Simulation summary

Formula	Symmetry	System	Theory	Remark	Result	lab value
diaspore-type HO2Sc (010) surface	-	4.9 Å thick layer	MACE-MPA-0+D3(BJ) (machine-learned potential)	-	surface energy 1.78 J m-2	-
cuprite (dicopper oxide)	-	(111) facet, 9.8 Å thick layer	PBE+D3	-	conduction band minimum below the vacuum level 4.34 eV	Cu2O (cuprite, Pn-3m): electron affinity = 3.1 eV (300 K, approximate value)
Sr2NCl	R-3m	C substituting for N, under +1% of biaxial strain in the (0001) plane, 1 in 7	r2SCAN+D3(BJ)	-	total spin moment m_s of the cell 1 Bohr magnetons; maximum spin magnetic moment on a single atom 0.325 Bohr magnetons	-
Al2AsGaP2 (11-20) surface	P3m1	5.9 Å thick layer	r²SCAN	-	ionization potential (IP) 5.68 eV	-
CsCl-type cobalt monosilicide (110) surface	-	11.7 Å thick layer	LDA	-	theoretical band gap 0.00 eV	-
Pd (palladium)	Fm-3m	(111) facet, 11.4 Å thick layer	PW91	doubtful: it includes the strain energy of another functional's geometry	surface energy 1.31 J m-2	Pd (fcc, Fm-3m): mean surface energy = 2.1 J/m²
Cu7Zn	P2/m	-	PBEsol	-	length of lattice vector a 4.372 Å; lattice constant b 2.558 Å; lattice parameter c 8.407 Å	-
CaNiP2Zn (100) surface	I-4m2	5.8 Å thick layer	PBE	-	WF 4.08 eV	-
theta-Al2Cu (100) surface	I4/mcm	12.0 Å thick layer	PBEsol	-	WF 4.42 eV	-
In2N5Sc2Y	R3m	neutral missing N atom (V_N) (next to 6 Sc), 30-atom host supercell	PBE	-	mean outward displacement of first-shell atoms from the defect site 0.120 Å; maximum atomic displacement in the host lattice 0.125 Å	-
Y2Hf2O7 (yttrium hafnate)	C2/m	(010) facet, 4.7 Å thick layer	PBEsol	-	ionization potential (IP) 5.09 eV	-
monoclinic GaInO3 (100) surface	C2/m	12.7 Å thick layer	HSE06@PBE	-	conduction band minimum below the vacuum level 4.56 eV	-